Calculations on Mn2B (I4/mcm) with DFT (PBEsol) (remark: without LO-TO splitting) yield a maximum zone-center phonon frequency (no LO-TO splitting) of 636 cm^-1.
With r2SCAN meta-GGA, we obtain for In₆GaP₄As₃ (R3m, rhombohedral) (remark: without LO-TO splitting) a maximum zone-center phonon frequency (no LO-TO splitting) of 333 cm^-1.
Calculations on BaRh2Sb2 (I4/mmm) with PET-OMat-S (machine-learned potential) (remark: without LO-TO splitting) yield a maximum zone-center phonon frequency (no LO-TO splitting) of 208 cm^-1.
With HSE06 hybrid DFT, we obtain for HZnOF (Pnma) (remark: without LO-TO splitting) a maximum zone-center phonon frequency (no LO-TO splitting) of 3741 cm^-1.
With DFT (PBEsol), we obtain for MgGaScSe₂Te₂ (C2, monoclinic) (keeping the MgGaAlSe₂Te₂ lattice) (remark: without LO-TO splitting) a maximum zone-center phonon frequency (no LO-TO splitting) of 297 cm^-1.
Calculations on InGa₅As₆ (P3m1, trigonal) (keeping the InGa₅P₆ lattice) with DFT (PBEsol) (remark: without LO-TO splitting) yield a maximum zone-center phonon frequency (no LO-TO splitting) of 311 cm^-1.
Calculations on BaFCl (P4/nmm, tetragonal) (keeping the EuFCl lattice) with HSE06 hybrid DFT (remark: without LO-TO splitting) yield a maximum zone-center phonon frequency (no LO-TO splitting) of 335 cm^-1.
Calculations on RuPt₃ (Pm3̄m, cubic) with DFT (PBEsol) (remark: without LO-TO splitting) yield a maximum zone-center phonon frequency (no LO-TO splitting) of 200 cm^-1.
Calculations on OsRuFe₂P₈ (C2/m, monoclinic) (-1% strain applied along the [001] axis) with SevenNet-0+D3(BJ) (machine-learned potential) (remark: without LO-TO splitting) yield a maximum zone-center phonon frequency (no LO-TO splitting) of 428 cm^-1.
Calculations on In₂Ga₂AlAs₅ (I4̄m2, tetragonal) (biaxial ε∥ = +0.8%, (001) plane) with DFT (PBEsol) (remark: without LO-TO splitting) yield a maximum zone-center phonon frequency (no LO-TO splitting) of 353 cm^-1.
With PET-OMat-S (machine-learned potential), we obtain for La5Ga (Cmmm) (remark: without LO-TO splitting) a maximum zone-center phonon frequency (no LO-TO splitting) of 96 cm^-1.
With PET-MAD-S 1.6 (machine-learned potential), we obtain for stannite copper cadmium tin sulphide (remark: without LO-TO splitting) a maximum zone-center phonon frequency (no LO-TO splitting) of 330 cm^-1.
Calculations on Hf₂MoAu (P4/mmm, tetragonal) with vdW-DF3-opt2 (remark: without LO-TO splitting) yield a maximum zone-center phonon frequency (no LO-TO splitting) of 198 cm^-1.
With PET-OMat-S (machine-learned potential), we obtain for ordered Hg₀.₂₅Cd₀.₇₅Se (P4̄3m, cubic) (remark: without LO-TO splitting) a maximum zone-center phonon frequency (no LO-TO splitting) of 167 cm^-1.
With r2SCAN meta-GGA, we obtain for barium aluminum oxide (BaAl₂O₄) (P6₃22, hexagonal) ([11̄00], [0001] shear strain component = +3.6%) (remark: without LO-TO splitting) a maximum zone-center phonon frequency (no LO-TO splitting) of 956 cm^-1.
Calculations on CuPt₃Al₈ (Pm3̄m, cubic) with EAM (force field) (remark: without LO-TO splitting) yield a maximum zone-center phonon frequency (no LO-TO splitting) of 308 cm^-1.